Simulation summary

At the r2SCAN meta-GGA level, the point defect Br_{i} in HfN (hafnium nitride) (Fm-3m) (Br kicks out one N and occupies its site, Br2 partial pressure of 1 bar, neglecting compound formation) (remark: not checked against measurements; the small cell strains the interstitial, raising its energy) shows a log10 of the bromine solubility (atoms per host atom) at 100 °C of -140.8, a log10 of the bromine solubility (atoms per host atom) at 400 °C of -80.1 and a log10 of the bromine solubility (atoms per host atom) at 800 °C of -51.9.